DFT results

Al3B2N4Sb (R3m) was studied in PBEsol, where its heat of formation equals -0.69 eV per atom. Ta3Sc2Zn (P4/mmm) was studied in PBEsol, where its heat of formation equals 0.15 eV per atom. ZrNb2Te6 (P-31m) was studied in r²SCAN+rVV10, where its heat of formation equals -0.67 eV per atom. Within PET-OMat-S (machine-learned potential), W2Al (I4/mcm) is found to have a heat of formation of 0.17 eV per atom. Cs5HBrF3 (Cm) was studied in r²SCAN+D3(BJ)-ATM+SOC (remark: doubtful: it includes the strain energy of another functional's geometry), where its heat of formation equals -2.19 eV per atom. YSH (P-6m2) was studied in TM, where its heat of formation equals -1.73 eV per atom. Within HSE06, Sr2ZnTe2F2 (P-4m2) is found to have a heat of formation of -2.45 eV per atom. Within LDA, Ta3Ir2In3 (P-62m) is found to have a heat of formation of -0.23 eV per atom. Within SCAN, Hf2BSe MAX phase (remark: doubtful: it includes the strain energy of another functional's geometry) is found to have a heat of formation of -1.13 eV per atom. Ta3Se2 (I4/mmm) was studied in PET-MAD-S 1.6 (machine-learned potential) (remark: doubtful: it includes the strain energy of another functional's geometry), where its heat of formation equals -0.60 eV per atom. A15 Cr3Ge was studied in PBEsol, where its heat of formation equals -0.17 eV per atom. Si11C (P3m1) was studied in HSE06, where its heat of formation equals 0.19 eV per atom.